HSE06 hybrid DFT run on SnSi2 (space group P2/m), neutral tin self-interstitial (Sn_i), simulation box of 24 atoms finished: computed HOMO-LUMO gap = 0.000 eV
HISS run on HfZrSnSe6, isolated sheet finished: computed HOMO-LUMO gap = 1.137 eV
rev-vdW-DF2 run on InGa5PAs5 (space group Pm), neutral gallium vacancy (V_Ga) (site 3 of 5), simulation box of 24 atoms finished: computed HOMO-LUMO gap = 0.000 eV
BEEF-vdW run on Cd4Zn2S5Se (space group P3m1), neutral cadmium vacancy (V_Cd) (site 2 of 4), simulation box of 36 atoms finished: computed HOMO-LUMO gap = 0.000 eV
r2SCAN meta-GGA run on LuScO2 (space group R-3m), sulfur on the oxygen site (S_O), 12.5% S-doped (remark: doubtful) finished: computed HOMO-LUMO gap = 0.000 eV
rev-vdW-DF2 run on ZrS3 (space group P2_1/m), germanium on the sulfur site (Ge_S) (site 2 of 3), 1 in every 24 substituted finished: computed HOMO-LUMO gap = 0.000 eV
DD-RSH-CAM run on FrPbCO3F (space group P-6m2), neutral francium vacancy (V_Fr), simulation box of 28 atoms finished: computed HOMO-LUMO gap = 0.000 eV
r2SCAN meta-GGA run on zinc-blende InAs, boron on the indium site (B_In), 6.25% B-doped finished: computed HOMO-LUMO gap = 0.123 eV
HSE06 hybrid DFT run on CrVP2O8F2 (space group P-1), neutral oxygen vacancy (Vac_O) (site 1 of 4), simulation box of 28 atoms finished: computed HOMO-LUMO gap = 2.465 eV, net spin magnetisation per cell = 8 μB, max. atomic spin moment ms = 2.840 μB
HSE06 hybrid DFT run on ordered In0.25Ga0.75N (space group Pmm2), neutral gallium vacancy (V_Ga) (site 1 of 2), simulation box of 32 atoms finished: computed HOMO-LUMO gap = 0.846 eV, net spin magnetisation per cell = 3 μB, max. atomic spin moment ms = 0.685 μB
HSE06 hybrid DFT run on pyrite-type PdN2, cadmium on the palladium site (Cd_Pd), 6.25% Cd-doped finished: computed HOMO-LUMO gap = 0.000 eV
r2SCAN meta-GGA run on In5GaAs3Sb3 (space group P3m1) finished: computed HOMO-LUMO gap = 0.000 eV
ωB97X run on K2NaGaI4 (space group P2/m), selenium on the iodine site (Se_I) (next to 2 Ga, 3 K and 1 Na), 12.5% Se-doped finished: computed HOMO-LUMO gap = 4.838 eV, net spin magnetisation per cell = 1 μB, max. atomic spin moment ms = 0.312 μB
DD-r2SCANH run on BiInO3 (space group R3c), germanium on the bismuth site (Ge_Bi), 1 in every 8 substituted finished: computed HOMO-LUMO gap = 2.646 eV, net spin magnetisation per cell = 1 μB, max. atomic spin moment ms = 0.378 μB
HSE06 hybrid DFT run on W3Se2Te4 (space group P3m1), arsenic on the selenium site (As_Se) (site 2 of 2), 1 in every 8 substituted finished: computed HOMO-LUMO gap = 0.000 eV
HSE06 hybrid DFT run on Ga3AlAs2Sb2 (space group P1), neutral Ga-on-As antisite (next to 1 Al and 3 Ga), 32-atom cell (remark: doubtful: a hybrid seldom loses a moment, so this one has probably kept a false state from its start) finished: computed HOMO-LUMO gap = 0.000 eV, net spin magnetisation per cell = 0.000 μB, max. atomic spin moment ms = 0.000 μB
optB86b-vdW run on ordered Cd0.5Zn0.5O (space group Pna2_1) finished: computed HOMO-LUMO gap = 0.102 eV
GW (G0W0 from r2SCAN) run on SiO2 (space group P1), niobium on the silicon site (Nb_Si) (site 2 of 4), 12.5% Nb-doped finished: computed HOMO-LUMO gap = 4.333 eV
r2SCAN meta-GGA run on ordered Ga0.5Al1.5BAs3 (space group P3m1), germanium on the arsenic site (Ge_As) (site 3 of 6), 1 in every 24 substituted (remark: doubtful: the moment doesn't fit the electron count, so bands are partly filled on this k-mesh) finished: computed HOMO-LUMO gap = 0.000 eV
OFR2 run on cubic InN finished: computed HOMO-LUMO gap = 0.000 eV
HSE06 hybrid DFT run on Ba3Mg2Cu2Sb4 (space group P-3m1), neutral barium vacancy (V_Ba) (9-fold site), simulation box of 44 atoms finished: computed HOMO-LUMO gap = 0.000 eV, max. atomic spin moment ms = 0.010 μB
r2SCAN+rVV10 run on PbSnS2 (space group R-3m) (remark: doubtful: the k-points may have missed a band edge, or a crossing of bands) finished: computed HOMO-LUMO gap = 0.016 eV
r2SCAN0 run on Li6CuB4O10 (space group P1) finished: computed HOMO-LUMO gap = 5.749 eV, max. atomic spin moment ms = 0.761 μB
DD-r2SCANH run on CaAl2Te4 (space group I422), antimony on the tellurium site (Sb_Te), 1 in every 16 substituted finished: computed HOMO-LUMO gap = 1.144 eV, net spin magnetisation per cell = 1 μB, max. atomic spin moment ms = 0.454 μB